Relaxed structures from a DFT study of N on O's site next to interstitial H in Al2O3 (C2/m); on the O site with 3 Al at a mean 1.79 Å

They can include metastable forms, forms that only their symmetry keeps from distorting, and reference structures, such as a clean host or a free molecule. Many lattices were held, and may come from another functional. Learned potentials proposed many of the starting structures, and made any amorphous part.

A supercell with the defect (76 Al, 1 H, 1 N and 113 O atoms, charge +1, net moment 1 μB), relaxed in HSE06:
191
Lattice="1.3533 11.64 -5.4554 -10.4556 5.82 -5.4297 3.1978 7.275 10.8979" pbc="T T T"
Al -8.418 14.545 -9.27
Al -8.43 17.459 -9.27
O -8.02 11.629 -7.556
O -8.027 14.547 -7.561
O -8.027 17.464 -7.565
Al -5.26 13.153 -7.059
Al -5.221 16.029 -7.051
O -4.284 14.579 -6.772
N -4.287 11.633 -6.744
Al -8.38 10.185 -6.421
Al -8.351 13.097 -6.424
Al -2.442 14.553 -6.445
Al -8.34 16.007 -6.428
O -6.547 10.157 -5.785
O -0.595 11.627 -5.817
O -6.53 13.106 -5.793
O -6.512 16.013 -5.804
O -6.51 18.924 -5.803
O -8.526 8.724 -5.053
O -2.563 10.144 -5.082
O -8.505 11.633 -5.058
O -2.576 13.1 -5.073
O -8.503 14.553 -5.062
O -2.596 16.008 -5.08
Al -6.66 5.818 -4.436
Al -6.737 8.732 -4.425
Al -0.73 10.182 -4.44
Al -6.675 11.649 -4.44
Al -0.761 13.098 -4.449
Al -6.671 14.556 -4.437
Al -6.667 17.464 -4.437
Al -6.662 20.371 -4.439
O -4.769 8.728 -4.247
O -4.8 11.636 -4.191
O 1.099 10.18 -4.127
O 1.075 13.084 -4.129
O -4.827 14.554 -4.126
O -4.825 17.465 -4.119
Al -3.843 7.243 -3.814
Al -3.84 10.213 -3.829
Al -3.885 13.108 -3.847
Al -3.892 16.01 -3.835
O -6.968 4.373 -3.307
O -6.946 7.287 -3.303
O -1.052 8.721 -3.321
O -6.939 10.183 -3.303
O -1.071 11.631 -3.319
O -6.961 13.089 -3.303
O -1.062 14.551 -3.317
O -6.975 16.008 -3.304
O -6.975 18.921 -3.302
O -6.963 21.825 -3.301
O -3.482 4.372 -2.124
O -3.486 7.289 -2.119
O -3.497 10.181 -2.129
O -3.497 13.087 -2.137
O -3.488 16.003 -2.13
O -3.478 18.912 -2.126
Al -0.677 5.821 -1.613
Al -6.57 7.285 -1.587
Al -0.658 8.728 -1.609
Al -6.568 10.19 -1.586
Al -0.66 11.638 -1.612
Al -6.573 13.097 -1.594
Al -0.662 14.548 -1.614
Al -6.572 16.007 -1.598
Al -0.664 17.455 -1.617
Al -6.564 18.915 -1.598
Al -6.522 21.826 -1.606
O 0.256 4.365 -1.328
O -5.631 5.835 -1.312
O 0.271 7.268 -1.326
O -5.626 8.736 -1.327
O 0.275 10.184 -1.327
O -5.632 11.643 -1.317
O 0.272 13.094 -1.325
O -5.639 14.551 -1.312
O 0.269 16.002 -1.313
O -5.635 17.46 -1.31
O -5.616 20.362 -1.311
Al -3.795 5.82 -0.979
Al -3.791 8.733 -0.971
Al -3.796 11.644 -0.987
Al 2.113 13.095 -0.998
Al -3.801 14.548 -1
Al -3.796 17.458 -0.996
Al -3.781 20.367 -0.991
O -1.961 2.914 -0.36
O -1.964 5.827 -0.365
O -1.956 8.734 -0.367
O -1.96 11.64 -0.372
O -1.96 14.547 -0.374
O -1.956 17.455 -0.37
O -7.863 10.186 -0.348
O -7.864 13.093 -0.347
O -3.947 7.279 0.375
O -3.945 10.185 0.371
O 1.958 11.645 0.364
O -3.946 13.092 0.369
O 1.956 14.555 0.367
O -3.952 15.998 0.366
O -3.94 18.91 0.374
O -3.937 21.829 0.372
Al -2.12 4.367 1
Al -2.112 7.275 1.001
Al -2.109 10.181 0.999
Al -8.015 11.64 1.016
Al -2.11 13.083 0.978
Al -2.117 15.998 0.956
Al -2.115 18.921 0.984
O -0.281 4.369 1.325
O -0.274 7.278 1.325
O -6.171 8.733 1.332
O -0.272 10.187 1.324
O -6.17 11.64 1.338
O -0.275 13.095 1.323
O -6.175 14.548 1.342
O -6.173 17.461 1.342
O -6.157 20.363 1.344
O -0.287 16.004 1.351
O -0.281 18.911 1.364
Al 0.632 2.908 1.622
Al 0.654 5.822 1.617
Al -5.238 7.277 1.625
Al 0.662 8.732 1.614
Al -5.233 10.186 1.623
Al 0.665 11.64 1.609
Al -5.235 13.095 1.622
Al 0.66 14.548 1.603
Al -5.239 16.003 1.623
Al 0.665 17.454 1.61
Al -5.225 18.908 1.629
O -2.42 5.821 2.135
O -2.419 8.729 2.135
O -2.421 11.64 2.132
O -2.425 14.554 2.112
O -2.441 17.437 2.102
O -2.433 20.377 2.126
O 1.065 2.911 3.319
O 1.066 5.817 3.321
O 1.068 8.726 3.32
O -4.83 10.187 3.33
O 1.059 11.643 3.318
O -4.817 13.105 3.331
O 1.032 14.56 3.322
O -4.835 16.007 3.339
O 1.071 17.433 3.319
O 1.091 20.375 3.318
Al -2.015 8.718 3.841
Al -2.016 11.612 3.838
Al -2.106 14.463 3.804
Al -2.157 17.482 3.8
O -1.083 7.267 4.143
O -1.078 10.171 4.132
O -6.967 11.651 4.143
O -1.098 13.083 4.126
O -6.994 14.554 4.142
O -1.186 15.979 4.251
Al 0.758 4.365 4.459
Al 0.76 7.273 4.457
Al 0.762 10.18 4.453
Al -5.132 11.641 4.467
Al 0.755 13.086 4.454
Al -5.168 14.547 4.471
Al 0.88 16.001 4.452
Al 0.799 18.918 4.458
O -3.305 8.725 5.091
O 2.59 10.188 5.079
O -3.303 11.643 5.092
O 2.593 13.103 5.076
O -3.324 14.554 5.101
O 2.641 15.994 5.076
H -1.35 15.989 5.31
O 0.602 5.816 5.824
O 0.603 8.725 5.82
O 0.602 11.646 5.815
O -5.294 13.102 5.834
O 0.612 14.565 5.806
Al 2.438 8.728 6.445
Al 2.44 11.637 6.441
Al 2.467 14.539 6.448
Al -3.462 10.189 6.453
O -1.623 10.181 6.782
O -1.613 13.098 6.777
Al -0.683 8.729 7.071
Al -0.686 11.632 7.068
O 2.13 7.271 7.581
O 2.127 10.185 7.574
O 2.124 13.097 7.575
Al 2.539 7.274 9.284
Al 2.516 10.185 9.282
